First-principles data

tetragonal AgCu2AsTe4 (I-42m), (3 1 2)-oriented surface
functional: r2SCAN+rVV10
E_surf: 0.44 J m⁻²

Sn4GeTe4Se (R3m)
functional: HSE06+D3
calculated minimum vertical gap between the valence and conduction bands: 0.34 eV
calculated electronic band gap E_g with SOC included: 0.10 eV
crystallographic density D_x: 6.54 g/cm³
formation energy with respect to competing phases: 22 meV atom⁻¹

hexagonal indium tantalum oxide (InTa7O19) (P-6c2), interstitial N atom (N_i)
functional: r2SCAN, against HSE06's band edges
donor ionization energy ΔE_D from the conduction band edge: 1.02 eV
acceptor ionization energy ΔE_A from the valence band edge: 2.62 eV
trap depth of the deepest defect level, relative to the nearest band edge: 1.56 eV

monoclinic Bi3SbS6 (P2_1/m)
functional: DD-r2SCANH with spin-orbit coupling
calculated band gap: 1.25 eV